At the r2SCAN meta-GGA level, Nb₇Mo₅ (space group Cmmm) shows a ⟨V_Bader⟩(Nb) of 16.3 Å^3 and a ⟨V_Bader⟩(Mo) of 17.7 Å^3.

At the r2SCAN+rVV10 level, Tl₂BiPuS₄ (space group P2/m) shows a ⟨V_Bader⟩(Tl) of 29.9 Å^3, a ⟨V_Bader⟩(Bi) of 22.1 Å^3, a ⟨V_Bader⟩(Pu) of 20.6 Å^3 and a ⟨V_Bader⟩(S) of 28.1 Å^3.